First-principles data

compound	space group	method	remark	CdZnSn2O6–CdMgSn2O6 mixing energy (R3 endmembers as reference) [meV per atom]
Cd2 Mg1 O12 Sn4 Zn1	R3	MACE-MPA-0 (machine-learned potential)	doubtful: the cell and its end members may not have kept one structure	0.712